[B3LYP] Sc3HF2Br3I3 (space group Cm) (remark: doubtful: it includes the strain energy of another functional's geometry): energy of mixing from ScHBrI and ScFBrI in the R3m structure = -4.947 meV/atom